Computed values

With r2SCAN, we obtain for rhombohedral WPt3 in R-3m a volumetric mass density of 20.74 g/cm^3, an E_coh of 6.38 eV/atom and an electronic DOS g(EF) of 0.934 per eV per atom.

With PBEsol, we obtain for hexagonal TaAu2 in P6222 a volume per atom of 17 Å³/atom.

With r2SCAN, we obtain for Heusler MgNi2In (221) (nonmagnetic calculation) a surface energy γ of 1.4 J/m^2.

Calculations on tetragonal Ta2Ni2Pt in I4/mmm with r2SCAN yield a volume per atom of 15 Å³/atom.

With r2SCAN, we obtain for monoclinic LiMgAlSi3As6 in Cc a formation energy from the elements of -0.4 eV/atom.

With HSEsol, we obtain for tetragonal SrAlBO4 in I-4 a theoretical energy gap of 6.4 eV.

With r2SCAN+rVV10, we obtain for Nb3V5O20 in P4 a bulk elastic modulus of 50 GPa.

Calculations on trigonal NiNb3F18 in P321 with HSE06 yield a bandgap calculated with spin–orbit coupling (SOC) of 3.28 eV.

Calculations on monoclinic SrMgHf2S6 in C2/m with r2SCAN yield a theoretical energy gap of 2.0 eV.

With r2SCAN, we obtain for monoclinic Co2GaGe in P21 a volumetric mass density of 8.91 g/cm^3, an energy relative to competing phases of 23 meV/atom, an E_coh of 4.17 eV/atom and an electronic DOS g(EF) of 0.28 per eV per atom.

Calculations on monoclinic Zn3Ga4Al3Ge3N13 in P21 with r2SCAN yield a volume per atom of 11 Å³/atom.

With r2SCAN, we obtain for the (113) surface of Ba3SrSn2RuO10 in Cmc21 (remark: on the second side of (113), O next to Ba and Sr, H to O) a r2SCAN dissociative adsorption energy of H2O (adjacent fragments) of -1.16 eV.

With r2SCAN, we obtain for rhombohedral ordered Ge0.25Si0.75 in R-3m a volume per atom of 21 Å³/atom.

With r2SCAN, we obtain for monoclinic Co24OsPt23 in Cm a net spin moment of 1.2 Bohr magnetons per atom.

With r2SCAN, we obtain for tetragonal Zr8Sn in I4/mmm (face: (0 0 1)) an A({001})/A_total from the Wulff construction of 11 %.

Calculations on tetragonal VGa2Al in I-4m2 with r2SCAN+rVV10 yield a volumetric mass density of 6.35 g/cm^3, an energy relative to competing phases of 13 meV/atom, an E_coh of 3.97 eV/atom and an electronic DOS g(EF) of 0.15 per eV per atom.

With r2SCAN, we obtain for Sr5Sn3 in I4/mcm a mean formation energy of a set of vacancies of 1.36 eV.

With HSE06, we obtain for monoclinic LuZnGaO4 in P21/c a formation energy from the elements of -2.5 eV/atom.

With r2SCAN+rVV10, we obtain for tetragonal SrMgCl4 in I41/a a volumetric mass density of 2.74 g/cm^3, an energy relative to competing phases of 32 meV/atom and an E_coh of 4.03 eV/atom.

With r2SCAN, we obtain for orthorhombic Cd16Zn16OTe31 in Cmm2 a bulk elastic modulus of 45 GPa.

With r2SCAN, we obtain for Li3Mg2Be2Al3S10 in I-42d a formation energy from the elements of -1.4 eV/atom.

With r2SCAN+D4, we obtain for monoclinic Ti2NbCl3 (001) in C2/m an electron work function of 4.1 eV.

As measured, Cu2ZnSiTe4 (stannite, I-42m) has a band gap of 1.47 eV (300 K, direct). As measured, Cu2ZnSiTe4 (tetragonal) has a density of 5.795 g/cm³ (from X-ray cell). As measured, Cu2ZnSiTe4 (tetragonal, I-42m) has a band gap of 1.47 eV. With HSE06, we obtain for orthorhombic Cu2ZnSiTe4 in Pna21 a theoretical minimum vertical gap between the valence and conduction bands of 1.64 eV, a bandgap calculated with spin–orbit coupling (SOC) of 1.25 eV, a volumetric mass density of 5.62 g/cm^3 and an energy relative to competing phases of -12 meV/atom.

With r2SCANh, we obtain for monoclinic Mg8Cd15Zn8PtO32 in C2/m a volume per atom of 11 Å³/atom.

With r2SCAN, we obtain for monoclinic ordered Sn0.5Ge0.5F4 in C2/m a volume per atom of 13 Å³/atom.

With the study of a defect (r2SCAN, along one configuration coordinate), we obtain for the point defect P_S in monoclinic RbZn2GaS4 in C2/c a Huang-Rhys factor of the defect of 12.7.

Calculations on monoclinic V4S5 in C2/m with r2SCAN yield a net spin moment of 0.0 Bohr magnetons per atom.

With r2SCAN, we obtain for the (010) surface of AlTeI in Pnma a surface energy γ of 0.0 J/m^2.

With r2SCAN+rVV10, we obtain for monoclinic Ge2Ru2O9 in Cm a formation energy from the elements of -1.3 eV/atom.

With r2SCAN, we obtain for monoclinic TmCrO4Cl in C2/m (remark: 4f levels left out) a theoretical energy gap of 1.5 eV.

Calculations on orthorhombic LaCo2Al3 (110) in Cmcm with r2SCAN yield a surface energy γ of 1.5 J/m^2.

With r2SCAN, we obtain for zinc-blende boron phosphide (100) in F-43m (remark: may be polar) a surface energy γ of 2.4 J/m^2.